* monoclinic Pb3Sn2ZnTe6 (#12): r2SCAN avg. NN distance at the Zn site (6 neighbors) 2.992 angstrom
* tetragonal Ru2Co2Cu (#107): PBEsol N(E) within ~0.2 eV of EF 1.283 states/eV per atom, spin polarisation in the vicinity of the Fermi level 7.40 %, Hill shear modulus 132.5 GPa, isotropic Young's modulus in the Voigt–Reuss–Hill (VRH) scheme 338.1 GPa, stiffness matrix element C11 438.2 GPa, stiffness matrix element C12 125.9 GPa
* PbSnTe2 (Amm2): r2SCAN+rVV10 density ρ 7.353 g/cm³, mean NN distance 2.964 angstrom, cell parameter a 4.613 angstrom, b-axis lattice constant 4.530 angstrom, lattice constant c 12.56 angstrom, avg. 1NN shell distance (Te site) 3.143 angstrom
* rhombohedral PbAl2ZrO6 (#155): r2SCAN+rVV10 volume 10 Å³ per atom